| crystal | space group | system | method | result |
|---|---|---|---|---|
| α-Al2O3 | R-3c | Y on Al's site next to Y on Al's site, charge +2, spin 1, about C1 symmetry, nucleus: O with 3 Al at 1.87 to 2.02 Å, with the most spin | HSE06 hybrid DFT | ¹⁷O isotropic hyperfine coupling constant -22.5 MHz; anisotropic ¹⁷O hyperfine coupling constant b (A∥ = a + 2b) -54.7 MHz; electric quadrupole interaction constant eQV_zz/h of O-17 -11.7 MHz; EFG asymmetry parameter η 0.27; Voronoi spin population of the atom 0.684 electrons; s contribution to the site's PAW-sphere spin magnetisation 0.011 electrons |
| monoclinic HfO2 | #14 | scandium substituting for hafnium neighboring silicon substituting for hafnium, charge -2, spin 1/2, about C1 symmetry, nucleus: O with 1 Si at 1.68 Å and 2 Hf at 2.11 to 2.19 Å, 1.68 Å from the atom with the most spin | DD-PBE0 on HSE06 geometries | ¹⁷O isotropic hyperfine coupling constant -65.6 MHz; anisotropic ¹⁷O hyperfine coupling constant b (A∥ = a + 2b) -8.49 MHz; electric quadrupole interaction constant eQV_zz/h of O-17 -3.24 MHz; Voronoi spin population of the atom 0.054 electrons |
| monoclinic ZrO2 | P21/c | Ga on Zr's site next to N on O's site, charge +3, spin 1/2, on the O site with 3 Zr at a mean 2.09 Å, about C1 symmetry, nucleus: O with 1 Ga at 1.91 Å and 3 Zr at 2.21 to 2.29 Å, 2.72 Å from the atom with the most spin | PBEsol on HSE06 geometries | ¹⁷O isotropic hyperfine coupling constant -2.00 MHz; anisotropic ¹⁷O hyperfine coupling constant b (A∥ = a + 2b) -2.55 MHz; electric quadrupole interaction constant eQV_zz/h of O-17 -2.13 MHz; Voronoi spin population of the atom 0.016 electrons |